Simulation summary

BiInCl6 (C2); r2SCAN shifted to the HSE06 gap + SOC; n(589 nm, E ⊥ ab): 2.01; index of refraction along a at a wavelength of 589 nm: 2.08; real part of the refractive index for E ∥ b at 589 nm: 2.09
Na3BiSc2Se6 (C2/m); r2SCAN shifted to the HSE06 gap + SOC; n(589 nm, E ⊥ ab): 2.70; index of refraction along a at a wavelength of 589 nm: 3.10; real part of the refractive index for E ∥ b at 589 nm: 3.10
α-samarium metaborate; r2SCAN shifted to the HSE06 gap; refractive index at 14° from [001] at a wavelength of 589 nm: 1.70; refractive index at 589 nm in a direction 50° from the a axis: 1.77; real part of the refractive index for E ∥ b at 589 nm: 1.78
CaVP2O7 (P-1); r2SCAN+U shifted to the HSE06 gap; refractive index at 589 nm in a direction 17° from the a axis: 1.70; refractive index at 589 nm nearly normal to the ab plane: 1.71; 589 nm refractive index along an indicatrix axis inclined at 8° to b: 1.72
C14H14O2S2 (C2/c); r2SCAN+rVV10 shifted to the HSE06 gap; refractive index at 42° from [001] at a wavelength of 589 nm: 1.65; real part of the refractive index for E ∥ b at 589 nm: 1.96; refractive index at 589 nm in a direction 15° from the a axis: 2.10
C13H13BrO3S (P-1); r2SCAN+rVV10 shifted to the HSE06 gap; refractive index at 589 nm nearly normal to the ab plane: 1.63; refractive index at 589 nm in a direction 7° from the a axis: 1.82; 589 nm refractive index along an indicatrix axis inclined at 22° to b: 1.97
K2BiScTe4 (P2/m); r2SCAN shifted to the HSE06 gap + SOC; refractive index at 589 nm nearly normal to the ab plane: 3.21; real part of the refractive index for E ∥ b at 589 nm: 3.95; refractive index at 589 nm in a direction 4° from the a axis: 4.85
ZnSnSbAs (R3m); r2SCAN+rVV10 shifted to the HSE06 gap; index of refraction at 589 nm for light polarized perpendicular to the c-axis: 3.77; real part of the refractive index for E ∥ c at 589 nm: 4.81
CrTiO3(OH) (Pmc21); r2SCAN+U shifted to the HSE06 gap; index of refraction along a at a wavelength of 589 nm: 2.28; real part of the refractive index for E ∥ b at 589 nm: 2.15; real part of the refractive index for E ∥ c at 589 nm: 2.20
AgCu2PS4 (I-42m); r2SCAN shifted to the HSE06 gap; index of refraction at 589 nm for light polarized perpendicular to the c-axis: 2.93; real part of the refractive index for E ∥ c at 589 nm: 2.95
CsVIO6 (P312); r2SCAN shifted to the HSE06 gap; index of refraction at 589 nm for light polarized perpendicular to the c-axis: 2.04; real part of the refractive index for E ∥ c at 589 nm: 1.80
C12H8N4Nd2O14 (C2/c); r2SCAN+rVV10 shifted to the HSE06 gap; refractive index at 589 nm in a direction 8° from the a axis: 1.59; real part of the refractive index for E ∥ b at 589 nm: 1.77; refractive index at 589 nm nearly normal to the ab plane: 1.83
K3MgIn3Br8 (R-3m); r2SCAN+rVV10 shifted to the HSE06 gap; index of refraction at 589 nm for light polarized perpendicular to the c-axis: 1.93; real part of the refractive index for E ∥ c at 589 nm: 1.99
rhombohedral calcium uranate; r2SCAN shifted to the HSE06 gap; index of refraction at 589 nm for light polarized perpendicular to the c-axis: 2.37; real part of the refractive index for E ∥ c at 589 nm: 2.32
Pr2H4S (R-3m); r2SCAN shifted to the HSE06 gap; index of refraction at 589 nm for light polarized perpendicular to the c-axis: 2.96; real part of the refractive index for E ∥ c at 589 nm: 2.58
SrSiTeO6 (P312); r2SCAN shifted to the HSE06 gap; index of refraction at 589 nm for light polarized perpendicular to the c-axis: 1.80; real part of the refractive index for E ∥ c at 589 nm: 1.74